At the PBEsol+D3 level, Zn$_{2}$Cd$_{3}$In$_{2}$S$_{8}$ [#22] (remark: doubtful: it includes the strain energy of another functional's geometry) shows an enthalpy of mixing ΔH$_{mix}$ from the I-4m2 end members Zn$_{5}$In$_{2}$S$_{8}$ and Cd$_{5}$In$_{2}$S$_{8}$ of 8.911 meV atom⁻¹.